DFT results

HSEsol predicts that ZrTi2AlB (P4/mmm) (remark: without LO-TO splitting) has a highest-frequency Γ mode without LO–TO splitting of 716 1/cm.